crystal	symmetry	case	theory	remark	result
AgCu$_{3}$Cs$_{4}$	Pmm2	-	DFT-r2SCAN	-	crystal density 4.336 g/cm3; mean NN distance 2.978 Å; a 4.777 Å; unit cell dimension b 5.446 Å; length of lattice vector c 12.22 Å; average nearest-neighbor distance around Cu (CN = 2) 2.468 Å
MnLiCsTe$_{2}$	I$\bar{4}$m2	+0.8% isotropic strain within the (001) plane	HSEsol	not the ground state	largest atomic spin magnetic moment 4.623 μB; strain energy per atom 0.557 meV atom⁻¹; mean in-plane stress σ$_{∥}$ (positive = tensile) 0.347 GPa
ZnAlAsS	R3m	+3% biaxial strain in the (10-10) plane, other dimensions held	DFT-PBEsol	doubtful	static k value 12
HfCu3	Pm-3m	on the lattice of VCu3	optB88-vdW	-	DOS within ~0.2 eV of E$_{F}$ 1.058 states/eV per atom; ⟨v$_{F}$⟩ 3.107 10⁵ m/s
SnSi$_{9}$	Imm2	-	DFT-r2SCAN	-	longitudinal wave speed c$_{L}$ in a polycrystal 7.730 km s⁻¹; aggregate shear-wave velocity V$_{S}$ 4.654 km s⁻¹; Debye temperature from elastic wave velocities 552.5 K
BiZn$_{4}$CsAs$_{2}$	P4/mmm	uniaxial strain ε = +2% along [001]	DFT-PBEsol	-	DOS within ~0.2 eV of E$_{F}$ 0.182 states/eV per atom; strain energy per atom 1.295 meV atom⁻¹; σ$_{uniaxial}$ (tensile > 0) 0.728 GPa
SnGa$_{2}$ZnN$_{4}$	I$\bar{4}$2m	-	DFT-r2SCAN	-	E$_{f}$ -0.3 eV per atom
GaInAu$_{2}$Te$_{4}$	I$\bar{4}$2m	lattice parameters set to Ag$_{2}$InGaTe$_{4}$ values	DFT-r2SCAN	without LO-TO splitting	maximum zone-center phonon frequency (no LO-TO splitting) 197 cm-1
In3GaAs3Sb	R3m	-	B1WC	-	computed minimum direct band gap 0.269 eV
Pt$_{2}$MnNb	I4/mmm	-	DFT-PBEsol	not the ground state	DOS within ~0.2 eV of E$_{F}$ 0.624 states/eV per atom; ⟨v$_{F}$⟩ 4.475 10⁵ m/s; spin polarisation near the Fermi level -21.88 %; Voigt–Reuss–Hill shear modulus 119.8 GPa; isotropic Young's modulus in the Voigt–Reuss–Hill (VRH) scheme 307.6 GPa; elastic constant C$_{11}$ 321.2 GPa
Al$_{4}$GaN$_{5}$	Immm	uniaxial strain ε = +3% along [010]	DFT-PBEsol	-	strain energy per atom 6.885 meV atom⁻¹; σ$_{uniaxial}$ (tensile > 0) 8.367 GPa
Rb2MoCl4Br2	I4/mmm	-	DFT-HSE06	-	E$_{f}$ -1.5 eV per atom
Y$_{3}$MgO	Pm$\bar{3}$m	-	DFT (LDA)	-	DOS within ~0.2 eV of E$_{F}$ 0.662 states/eV per atom; Voigt–Reuss–Hill shear modulus 53.39 GPa; isotropic Young's modulus in the Voigt–Reuss–Hill (VRH) scheme 130.9 GPa; elastic constant C$_{11}$ 146.8 GPa; elastic constant C$_{12}$ 46.07 GPa; elastic constant C$_{44}$ 55.51 GPa
InBNAs	R3m	sheared by +1.5% between the [1$\bar{1}$00] and [0001] axes	DFT-PBEsol	-	DOS within ~0.2 eV of E$_{F}$ 0.043 states/eV per atom; strain energy per atom 0.455 meV atom⁻¹; τ 0.656 GPa
Al$_{3}$GaP$_{2}$As$_{2}$	Amm2	4 GPa	DFT-r2SCAN	-	computed energy gap 1.5 eV
AgPtZr$_{4}$	P4/mmm	-	DFT-PBEsol	-	resistivity–mean free path product in the basal plane 14.09 10⁻¹⁶ Ω m²; ρ$_{0λ}$ along c 26.43 10⁻¹⁶ Ω m²; polycrystalline Poisson's ratio ν (Hill average) 0.323; longitudinal wave speed c$_{L}$ in a polycrystal 4.653 km s⁻¹; aggregate shear-wave velocity V$_{S}$ 2.377 km s⁻¹; Debye temperature from elastic wave velocities 291.9 K
SnIn$_{2}$MgS$_{4}$	I$\bar{4}$2m	-	rev-vdW-DF2	-	mean atomic volume 25 Å³ per atom
Sn$_{7}$Ge$_{3}$PbSi	P3m1	-	DFT-PBEsol	-	DOS within ~0.4 eV of E$_{F}$ 0.111 states/eV per atom; Voigt–Reuss–Hill shear modulus 24.49 GPa; isotropic Young's modulus in the Voigt–Reuss–Hill (VRH) scheme 62.60 GPa; elastic constant C$_{11}$ 82.67 GPa; elastic constant C$_{12}$ 31.43 GPa; elastic constant C$_{13}$ 26.24 GPa
Cd2HgZnS4	P3m1	-	AM05	-	E$_{f}$ -0.5 eV per atom
Pt$_{2}$Ta	Cmcm	-	DFT-PBEsol	-	E$_{f}$ -0.8 eV per atom
Ga$_{2}$AgGe	P4/mmm	-	DFT-r2SCAN	doubtful: it relaxed to a cell whose proportions differ from the given one's by over 8%	elastic constant C$_{13}$ 68.48 GPa; elastic constant C$_{33}$ 87.45 GPa; elastic constant C$_{44}$ 1.91 GPa; Drude plasma energy ħω_p averaged over directions 9.355 eV; basal-plane Drude plasma energy ħω_p 9.147 eV; unscreened plasma frequency along c 9.758 eV
VTa$_{2}$Si$_{2}$C$_{5}$	P3m1	-	DFT-PBEsol	-	computed energy gap 0.0 eV
VZr$_{2}$N$_{3}$	Immm	-	DFT (LDA)	-	net magnetic moment μ 0.2 Bohr magnetons per atom
LiNaRb$_{2}$S$_{2}$	P$\bar{4}$m2	-	PET-OMat-S (machine-learned potential)	without LO-TO splitting	maximum zone-center phonon frequency (no LO-TO splitting) 289 cm-1